Calculated properties

We ran r2SCAN ΔSCF on an O atom (neighbours Ga at 1.86 Å (which has 4 O), Ga at 1.92 Å (5 O), In at 2.08 Å (6 O); 2.45 Å from the defect) at interstitial H (charge -1; as H on metal; nearest metals Zn at 1.7 Å, Ga at 1.9 Å, Ga at 2.5 Å, Ga at 2.8 Å and Zn at 3.1 Å) in amorphous In-Ga-Zn-O (In:Ga:Zn = 1:2:1) (remark: not checked against measurements; a learned potential made the glass; usually not the lowest form at this charge; includes a lasting rearrangement of the glass; without the cell's charged background, about 0.2 eV higher per unit of positive charge) and found that its O 1s core-level shift (CLS) from the mean O binding energy in the pristine film is -0.29 eV. When the electron-impact fragmentation of ZrF₃(OH) gas into the cation ZrF₂(OH)⁺ and the atomic anion F⁻ is calculated with ωB97M-V//ωB97X-D3(BJ) (remark: not checked against measurements), the thermochemical threshold at 0 K is 10.69 eV. When tungsten on the silicon site in 4H-SiC (4H polytype, quasi-cubic Si site, charge q = 0, spin moment 2 μ_B) is calculated with r2SCAN + T-matrix (remark: not checked against measurements; leaves out scattering by the defect's spin or reorientation), the frequency of resonant phonon scattering is 2.8 THz. We ran RPA+rSE@PBEsol//r2SCAN+rVV10 on NH3 adsorbed on bare Ge(100), with buckled dimers (p(2×2)) (coverage 0.78 per nm², intact) (remark: this method missed its lab check) and found that its adsorption energy (negative if bound) is -1.13 eV.